Calculated properties

HSE06+D3 run on LuIr2 (Fd-3m) finished: formation enthalpy = -0.86 eV/atom
PBE0 run on cesium tin iodide (#62) (remark: it relaxed far from the starting structure) finished: formation enthalpy = -1.04 eV/atom
r2SCAN0 run on alpha-potassium lutetium tungstate finished: formation enthalpy = -2.71 eV/atom
BEEF-vdW, with its ensemble's spread run on wurtzite magnesium telluride (#186) finished: formation enthalpy = -0.90 eV/atom [experiment: formation enthalpy -209.3 kJ/mol (wurtzite, 298 K)]